Calculated properties

| Formula | Space group | System | Method | Remark | Result |
|---|---|---|---|---|---|
| Cd4Zn3Te7 | #160 | thallium at the cadmium position (TlCd) (site 1 of 4), 1 in 12 | SOGGA | doubtful | cell spin magnetic moment 0.334 μ_B; highest spin magnetic moment among all atomic sites 0.054 μ_B |
| Ba3IrO6 | #12 | - | DFT-HSE06 | - | calculated VBM–CBM gap 1.67 eV |
| Y2Ag2Mg3 | #12 | - | DFT-r2SCAN | - | avg. distance from Mg to its 5 NNs 2.952 angstrom |
| La6SbAs2Br6 | #162 | - | r2SCAN+D3(BJ) | - | formation energy from the elements -2.12 eV/atom |